Relaxed structures from a DFT study of a free-standing 0.55 nm diameter [110] nanowire of W2N (I41/amd); 12 atoms per repeat

They can include metastable forms, forms that only their symmetry keeps from distorting, and reference structures, such as a clean host or a free molecule. Many lattices were held, and may come from another functional.

A wire (4 N and 8 W atoms), relaxed in PBEsol:
12
Lattice="6.0761 0 0 0 16.1 0 0 -8.05 13.943" pbc="T F F"
N 4.57 5.258 4.753
W 2.999 3.987 4.947
W 6.054 4.109 5.096
W 1.962 2.371 6.461
W 4.528 2.753 6.732
W 1.522 5.18 6.827
W 4.306 5.355 6.78
N 0.373 3.334 7.06
W 2.866 3.685 8.53
W 5.771 4.358 8.656
N 4.572 2.858 8.913
N 1.491 5.05 8.903

A wire (4 N and 8 W atoms, net moment 0.2 μB), relaxed in r2SCAN:
12
Lattice="6.0761 0 0 0 16.1 0 0 -8.05 13.943" pbc="T F F"
N 4.575 5.259 4.72
W 2.993 3.988 4.942
W 6.058 4.121 5.085
W 1.971 2.357 6.446
W 4.531 2.743 6.717
W 1.521 5.188 6.834
W 4.304 5.361 6.768
N 0.379 3.336 7.067
W 2.869 3.689 8.522
W 5.761 4.361 8.669
N 4.569 2.869 8.948
N 1.483 5.029 8.94
